crystal; system; theory; remark; ¹⁷O QCC (C_Q) [MHz]
low-density a-InGaZnO4 (ρ = 5.53 g/cm³); "O atom (bonded to 2 Ga; 3.89 Å from the defect) at interstitial H (charge -1; as H on metal; nearest metals Zn at 1.7 Å, In at 1.9 Å, Ga at 3.1 Å, Ga at 3.4 Å and Zn at 3.4 Å)"; HSE06 on r2SCAN geometries; "such values missed their lab check; a learned potential made the glass; usually not the lowest form at this charge"; 5.14